Simulation summary

Compound & Symmetry & Method & Result \\
\hline
C8H6ClNO & P21/c & r2SCAN+rVV10 & average volume of carbon atoms by Bader partitioning 9.5 Å³; average volume of hydrogen atoms by Bader partitioning 5.9 Å³; average volume of oxygen atoms by Bader partitioning 18.0 Å³; average volume of nitrogen atoms by Bader partitioning 13.2 Å³; average volume of chlorine atoms by Bader partitioning 31.9 Å³ \\
Na2Sc2Bi2O & I4/mmm & r2SCAN & average volume of sodium atoms by Bader partitioning 10.3 Å³; average volume of scandium atoms by Bader partitioning 11.5 Å³; average volume of bismuth atoms by Bader partitioning 52.2 Å³; average volume of oxygen atoms by Bader partitioning 15.5 Å³ \\
antifluorite Na2Se & - & r2SCAN+rVV10 & average volume of sodium atoms by Bader partitioning 10.5 Å³; average volume of selenium atoms by Bader partitioning 55.6 Å³ \\
C10H10AgClN4O4S & P21212 & r2SCAN+rVV10 & average volume of silver atoms by Bader partitioning 21.7 Å³; average volume of carbon atoms by Bader partitioning 8.9 Å³; average volume of oxygen atoms by Bader partitioning 17.1 Å³; average volume of nitrogen atoms by Bader partitioning 14.3 Å³; average volume of hydrogen atoms by Bader partitioning 5.8 Å³; average volume of sulfur atoms by Bader partitioning 25.6 Å³ \\
InS & R3m & r2SCAN+rVV10 & average volume of indium atoms by Bader partitioning 22.8 Å³; average volume of sulfur atoms by Bader partitioning 29.8 Å³ \\
CsTlGeBr2Cl2 & I4mm & r2SCAN+rVV10 & average volume of cesium atoms by Bader partitioning 37.5 Å³; average volume of thallium atoms by Bader partitioning 33.7 Å³; average volume of germanium atoms by Bader partitioning 16.1 Å³; average volume of bromine atoms by Bader partitioning 42.0 Å³; average volume of chlorine atoms by Bader partitioning 28.1 Å³ \\
Ti2Ni9As & P4/mmm & r2SCAN & average volume of titanium atoms by Bader partitioning 8.8 Å³; average volume of nickel atoms by Bader partitioning 11.6 Å³; average volume of arsenic atoms by Bader partitioning 14.2 Å³ \\
Ir4Zn2InSn & P4/mmm & r2SCAN & average volume of iridium atoms by Bader partitioning 18.8 Å³; average volume of zinc atoms by Bader partitioning 10.2 Å³; average volume of indium atoms by Bader partitioning 12.8 Å³; average volume of tin atoms by Bader partitioning 13.1 Å³ \\
Zr8Pd3Au & P4/mmm & r2SCAN & average volume of zirconium atoms by Bader partitioning 17.8 Å³; average volume of palladium atoms by Bader partitioning 23.5 Å³; average volume of gold atoms by Bader partitioning 25.7 Å³ \\
PdPt5Cu6 & P2/m & r2SCAN & average volume of palladium atoms by Bader partitioning 14.9 Å³; average volume of platinum atoms by Bader partitioning 17.0 Å³; average volume of copper atoms by Bader partitioning 10.2 Å³ \\
MgZrO3 & R3c & r2SCAN & average volume of magnesium atoms by Bader partitioning 4.7 Å³; average volume of zirconium atoms by Bader partitioning 10.2 Å³; average volume of oxygen atoms by Bader partitioning 14.2 Å³ \\
Ca3Ir2Zn & R-3c & r2SCAN & average volume of calcium atoms by Bader partitioning 15.1 Å³; average volume of iridium atoms by Bader partitioning 37.1 Å³; average volume of zinc atoms by Bader partitioning 25.4 Å³ \\